DFT results

r2SCAN run on N-for-O substitution with extra H near the interface of a-SiO2 capping a-InGaZnO4 (model 2), 1.5 Å into the amorphous InGaZnO4 from interface 1 (remark: one site in one model; not checked against measurements) finished: E_b(H) at constant q = 0 (vs. free H atom, E_b > 0 means bound) = 4.63 eV, detachment energy of hydrogen as a free atom when the Fermi level lies at midgap of amorphous InGaZnO4 = 4.43 eV, energy required to remove the H atom to a free atom, with the Fermi level at the CBM of amorphous InGaZnO4 = 4.63 eV
r2SCAN run on extra H atom at the dangling bond of a Si atom bound to three O atoms near the interface of SiO2 on the (0001) and (000-1) faces of 4H-SiC, 4.6 Å into the amorphous SiO2 from interface 1, the Si face, (0001), of 4H-SiC against SiO2 (remark: one site in one model; a lower structure may be missing; the same calculation in HSE06 missed its lab check) finished: E_b(H) at constant q = 0 (vs. free H atom, E_b > 0 means bound) = 4.26 eV, binding energy with respect to free atomic hydrogen (positive when bound) for E_F at the valence band edge of 4H-SiC = 2.76 eV, energy cost of removing the bound H as a free atom with E_F at mid-gap of 4H-SiC = 4.06 eV, E_bind(H) (isolated-atom reference, exothermic positive, E_F = E_CBM of 4H-SiC) = 4.26 eV
HISS run on near-interface Si DB (three Si back bonds) with extra H in HfO2/Si(001), 0.6 Å into the Si from interface 1, the upper (001) face of Si against HfO2 (remark: one site in one model; a lower structure may be missing; the same calculation in HSE06 missed its lab check) finished: E_b(H) at constant q = 0 (vs. free H atom, E_b > 0 means bound) = 3.36 eV, E_bind (isolated H atom reference, E_F = E_V + E_g/2 of Si, > 0 if bound) = 3.36 eV, E_b vs. free H atom (E_F = E_C of Si, positive if bound) = 3.14 eV
r2SCAN run on Hf_Ga + H near the interface of amorphous Al2O3 on amorphous InGaZnO4, 3.8 Å into the amorphous InGaZnO4 from interface 1 (remark: one site in one model; includes a wider rearrangement of the stack; not checked against measurements) finished: E_bind of H (isolated-atom reference, positive = stable against loss of the atom), E_F at the amorphous InGaZnO4 VBM = 4.75 eV, detachment energy of hydrogen as a free atom when the Fermi level lies at midgap of amorphous InGaZnO4 = 3.99 eV, energy required to remove the H atom to a free atom, with the Fermi level at the CBM of amorphous InGaZnO4 = 3.24 eV
HSE06 run on W on In's site with added H near the interface of amorphous HfO2 on amorphous In3GaZn2O8, 1.3 Å into the amorphous In3GaZn2O8 from interface 1 (remark: one site in one model; includes a wider rearrangement of the stack; not checked against measurements) finished: E_b(H) at constant q = +2 (vs. free H atom, E_b > 0 means bound) = 2.20 eV, E_b(H) at constant q = +1 (vs. free H atom, E_b > 0 means bound) = 2.17 eV
r2SCAN run on vacant Ga site with added H near the interface between amorphous HfO2 and the amorphous InGa3Zn2O8 beneath it, 3.0 Å into the amorphous InGa3Zn2O8 from interface 1 (remark: one site in one model; includes a wider rearrangement of the stack; the passivant doesn't stay bonded at the defect; its depth differs with its charge; not checked against measurements) finished: detachment energy of hydrogen as a free atom when the Fermi level lies at midgap of amorphous InGa3Zn2O8 = 4.21 eV